Simulation summary

## non-crystalline InGaZnO₄ formed by cooling at 3 kelvin per picosecond, O vacancy with one H 4.1 Å away (charge 0; as H on metal; the missing O was bonded to 1 In, 1 Ga and 1 Zn; the metals nearest to the vacant site are In at 2.2 Å, Zn at 2.3 Å, In at 2.5 Å, Zn at 2.5 Å and Zn at 3.2 Å)
LAK on r2SCAN geometries results
remark: not checked against measurements; a learned potential made the glass; the structure isn't a minimum in HSE06; it may ionize in a larger cell; this form is never the stable one in HSE06
standard deviation of the whole ESR pattern from In, Ga and H hyperfine splittings: 236.0 mT
standard deviation of the whole ESR pattern from In, Ga and H hyperfine splittings (without the nucleus that adds most): 64.9 mT
participation ratio of the spin (as a share of a cell of about 170 atoms): 0.079

## the reaction Ta((CH3)3CNH2)(NH)* → Ta(NH)* + (CH3)3CNH2* on N-terminated ε-TaN(10-11)
rev-vdW-DF2 results
remark: this method missed its lab check
activation barrier from the adsorbed reactant: 1.22 eV

## C-type yttrium oxide, vanadium dopant on an Y site, 6-fold O-coordinated Y site, mean distance 2.28 Å, total magnetic moment 2 μB for q = 0 and 3 μB for q = -1
DD-r2SCAN results
transition level above valence band (0/-1): 4.64 eV
transition level below conduction band (0/-1): 2.17 eV

## hexagonal niobium nitride (P6̄m2), Fe dopant on a Nb site (Fe(Nb))
optB86b-vdW on r2SCAN geometries results
remark: not checked against measurements
solution energy (against bulk Fe and bulk Nb): 2.80 eV

## F-covered Si(110) with one adatom bound to each topmost Si, etch step (*Si)(*SiF)2SiF + NH3(g) → (*Si)(*SiF)2Si(NH2) + HF(g) (NH3 replacing F), 1.25 nm² supercell
transition-state theory on RPBE//r2SCAN+rVV10 results
remark: r2SCAN+rVV10 missed its lab check on barriers
log10 of the rate of crossing the barrier in s⁻¹ (from the gas at 1 Torr, per free site, 25 °C): -13.9
log10 of the rate of crossing the barrier in s⁻¹ (from the gas at 1 Torr, per free site, 250 °C): -7.1
log10 of the rate of crossing the barrier in s⁻¹ (from the gas at 1 Torr, per free site, 600 °C): -3.4

## a-InGaZnO (In:Ga:Zn = 2:1:1), O atom (bonded to 1 In, 1 Ga and 1 Zn; 2.49 Å from the defect) at an O vacancy with one H 2.1 Å away (charge -1; as H on metal; the missing O was bonded to 2 In and 1 Ga; the metals nearest to the vacant site are Ga at 1.5 Å, In at 1.7 Å, In at 2.3 Å, Ga at 3.8 Å and In at 3.9 Å)
r²SCAN results
remark: such values missed their lab check; a learned potential made the glass; metals trap two of the electrons, and in HSE06 such forms are almost never as stable as charge +1
quadrupole coupling C_Q of ¹⁷O: 5.94 MHz
field-gradient asymmetry η: 0.75

## Sb diffusion within the Σ5 symmetric tilt grain boundary with (210) boundary plane and [001] tilt axis in fcc Rh
GGA-PBEsol results
remark: the same calculation in r2SCAN missed its lab check
energy of the substitutional Sb above the most stable state of Sb there: 0.00 eV
energy of the pair of substitutional Sb and a vacancy on Rh sites above the most stable state of Sb there: 0.50 eV
energy of the Sb interstitial or interstitialcy above the most stable state of Sb there: 1.19 eV

## Al interstitial in a-GeSe₂, charge state +1, ground-state site in each structural model, averaged over models
r²SCAN results
remark: this method missed its lab check; a learned potential made the glass; the guest binds to a flaw of the glass in some cells
distance from Al to its nearest atom: 2.36 Å